Simulation summary

With DD-RSH-CAM, we obtain for Re on Al's site in alpha-Al2O3 (space group R-3c) (remark: spin-orbit coupling matters here, and is left out; less sure for a partly filled d or f shell; the carriers may be the host's own; a charge may not be stable; the host's gap may be too wide) a (4+/3+) level relative to the valence band maximum of 1.34 eV and a (4+/3+) level's depth below the conduction band minimum of 8.64 eV.

With HSE06 at r2SCAN's lattice, we obtain for a substitutional antimony dopant paired with carbon in an interstitial position (Sb$_{Si}$–C$_{i}$) in elemental silicon (charge state 0, Cs symmetry) an average C–Si bond length (3 bonds of the defect C, 64-site supercell, single k-point) of 1.770 angstrom.

Calculations on hydroxylated α-quartz SiO$_2$(0001) (9.7 geminal silanols/nm²) after adsorption of 1.4 HCl/nm² (1.44 nm² surface cell) with RPBE//r2SCAN+rVV10 yield a ΔE$_{vac}$ vs. the unmodified surface (referenced to the potential deep in the slab) of 0.26 eV.

Calculations on an isolated pair of neutral Fe and Hf atoms (lowest electronic state found, head-on collision, by centre-of-mass energy) with scalar-relativistic r2SCAN (remark: not checked against measurements; lacks spin-orbit coupling, which matters here) yield an internuclear separation at closest approach for E = 1 eV of 1.559 angstrom, an internuclear separation at closest approach for E = 3 eV of 1.505 angstrom, an internuclear separation at closest approach for E = 10 eV of 1.389 angstrom, an internuclear separation at closest approach for E = 30 eV of 1.236 angstrom and an internuclear separation at closest approach for E = 100 eV of 1.029 angstrom.

Calculations on Ru(hfac) adsorbed on Ru(0001) (hfac: hexafluoroacetylacetonate) with rev-vdW-DF2 yield a shortest adsorbate-surface Ru-Ru bond length of 2.31 angstrom, a d$_{min}$(C–Ru), adsorbate C to surface Ru of 2.20 angstrom, a d$_{min}$(O–Ru), adsorbate O to surface Ru of 2.03 angstrom, a Ru–O bond length in the adsorbate of 1.91 angstrom, a d$_{max}$(O-C) within the adsorbate of 1.39 angstrom and a length of the longest C-C bond within the adsorbed species of 1.53 angstrom.

Calculations on a tin-for-silicon substitution (SnSi) in 4H-carborundum (4H polytype, hexagonal Si site, neutral charge state, defect concentration 1 × 10²⁰ cm⁻³, orientationally averaged) with r2SCAN + T-matrix and Boltzmann transport (remark: this method missed its lab check) yield a lattice thermal conductivity suppression (1 − κ$_L$/κ$_L$,0) at 300 K of 61 % and an extra thermal resistivity at T = 300 K of 3.6 m K/kW.

With LAK on r2SCAN geometries, we obtain for a Ga atom (neighbours O at 1.80, 1.85, 1.87 and 1.99 Å; nearest metal Zn at 2.86 Å; 2.53 Å from the defect) at an O vacancy (charge +2; the missing O was bonded to 1 In, 1 Ga and 1 Zn; nearest metals In at 1.8 Å, Zn at 2.1 Å, Ga at 2.5 Å, Zn at 2.8 Å and Zn at 3.1 Å) in low-density amorphous InGaZnO$_4$ (5.24 g/cm³) (remark: such values missed their lab check; a learned potential made the glass; includes a lasting rearrangement of the glass) a gallium-71 quadrupolar coupling C_Q of 33.8 MHz and an EFG tensor asymmetry of 0.60.

Calculations on wurtzite GaN with Zn on 8.33% of the cation sites and Sn on 8.33% of the cation sites (stress-free, one quasi-random Ga40Zn4Sn4N48 cell) with r2SCAN+rVV10 yield a mass density of 6.233 g/cm3, an effective polar phonon frequency perpendicular to the c axis of 533 1/cm and an effective polar phonon frequency parallel to c of 502 1/cm.

Calculations on the reaction nPrCOOH → C4H7O2* + H* (by C-H scission; nPrCOOH = butanoic acid) on clean W(110) surface (1.13 nm² supercell) with rev-vdW-DF2//r2SCAN+rVV10 (remark: r2SCAN+rVV10 missed its lab check on barriers; the adsorbed molecule has a nearly broken bond) yield a surface reaction barrier starting from the adsorbed state of 0.60 eV.

Calculations on the gas-phase dissociative ionization e⁻ + NCO → CN + O⁺ + 2 e⁻ (parent molecule: the neutral radical of the isocyanato ligand) with PBE0-D3(BJ)//ωB97X-D3(BJ) (remark: not checked against measurements) yield a reaction threshold energy from thermochemistry at 0 K of 20.01 eV.

With ωB97M(2) with measured sublimation enthalpies, we obtain for the overall reaction MoF$_5$(g) + (5/3) NH$_3$(g) = Mo(s) + (5/6) N$_2$(g) + 5 HF(g) (remark: the same calculation in ωB97M-V missed its lab check) a change in enthalpy on reaction, ΔH, at 298 K of 0.41 eV.

Calculations on Gd-doped antipolar orthorhombic Pbca Hf$_{0.5}$Zr$_{0.5}$O$_2$ with 6.25% Gd on the cation sites and 1.56% charge-compensating O vacancies on the O sites (coherent with the (001) plane of the polar phase at -3% biaxial strain, in its own most stable orientation, one SQS supercell (Hf$_{15}$Zr$_{15}$Gd$_2$O$_{63}$)) with LDA (remark: not checked against measurements) yield a ΔE relative to the polar Pca2_1 film of -84.3 meV per formula unit.

With HSE06, we obtain for a gallium–nitrogen divacancy (VGa–VN) in gallium mononitride (lowest-energy configuration for each charge state) (remark: its two charges lie on unlike sites or axes; not checked against measurements) a defect level E(-1/-2) − E$_v$, hydrostatic strain with ΔV/V₀ = -1.5% of 1.828 eV, a defect level E(-1/-2) − E$_v$, hydrostatic strain with ΔV/V₀ = +1.5% of 1.833 eV, a (-1/-2) charge transition level above the VBM at -2% biaxial strain in the (001) plane of 1.676 eV, a (-1/-2) charge transition level above the VBM at +2% biaxial strain in the (001) plane of 1.799 eV, a CTL (-1/-2) from the valence band edge at -1% strain, [100] uniaxial loading, most favourable orientation of 1.816 eV and a CTL (-1/-2) from the valence band edge at +1% strain, [100] uniaxial loading, most favourable orientation of 1.836 eV.

With transition-state theory on r2SCAN+rVV10, we obtain for the reaction [C4H9S]* + MoCl5 → Cl* + [C4H9S]MoCl4 at a full inhibitor layer of butanethiol (bound by BuSH + OH* → C4H9S* + H2O; 3.3 per nm²) on amorphous HfO2 with 6.7 OH per nm² (1.19 nm² cell, gas at 10 Pa) (remark: not checked against measurements; an unconfirmed saddle; in the adsorbed product the ligand only bridges to the surface; one patch of a glass that a learned potential made; with estimated vibrations) a log k$_b$ (base 10, backward reaction, s⁻¹) at 400 °C of 8.8.

Calculations on Ge substituting for Cu at the unstable stacking fault for 1/2[1$\bar{1}$0] slip on (110) in copper (space group Fm$\bar{3}$m, No. 225) with r2SCAN (remark: not checked against measurements) yield a segregation energy at the site closest to the fault plane (negative = bound) of -0.223 eV.

Calculations on a Zn atom (bonded to 4 O; 3.25 Å from the defect) at an O vacancy holding one H (charge +1; as H on metal; the missing O was bonded to 2 In, 1 Ga and 1 Zn; nearest metals In at 1.8 Å, Zn at 2.2 Å, Ga at 2.2 Å, In at 2.5 Å and Zn at 3.4 Å) in amorphous In-Ga-Zn-O (In:Ga:Zn = 1:3:6) with LAK on r2SCAN geometries (remark: such values missed their lab check; a learned potential made the glass; includes a lasting rearrangement of the glass) yield a C_Q(⁶⁷Zn) of 23.1 MHz.